r2SCAN+rVV10 predicts that the reaction PH2* → PH* + H* (decomposition of an adsorbed fragment; the group's H moves to a surface C atom that is bonded to its site) at two bonded surface atoms (C-PH2 and bare C) on diamond(110) otherwise covered with H (1.07 nm² supercell) has a TS bond length of the new H-C bond of 1.54 Å, a TS bond length of the scissile P-H bond of 1.65 Å and a lower bound on the magnitude of the TS imaginary frequency of 1573 cm-1.